Simulation summary

monoclinic AlLaTeSe in Pm was studied in DFT-r2SCAN, where its volume equals 27.5 Å³ per atom.
Within HISS, monoclinic In5Zn2Hf4 in P2/m is found to have a volume of 20.4 Å³ per atom.
Within DFT-r2SCAN, trigonal Al6Ag2CoRu in P3m1 ((10-10)-plane biaxial strain: -1.2%) is found to have a volume of 15.6 Å³ per atom.
Within PET-OMat-S (machine-learned potential), orthorhombic AlNiIrMn in Pmmm (remark: doubtful: it relaxed to a cell whose proportions differ from the given one's by over 8%) is found to have a volume of 13.2 Å³ per atom.
Within DFT-PBEsol, orthorhombic AlCoPt in Pnma is found to have a volume of 13.0 Å³ per atom.
monoclinic In4Al2Ba3 in C2/m was studied in PET-OMAD-S (machine-learned potential), where its volume equals 31.1 Å³ per atom.
Within DFT-PBEsol, tetragonal NiRuNbHf in P4mm is found to have a volume of 15.3 Å³ per atom.
Within MACE-MPA-0 (machine-learned potential), tetragonal Al2Co2Ir2MnHf in P-4m2 is found to have a volume of 13.9 Å³ per atom.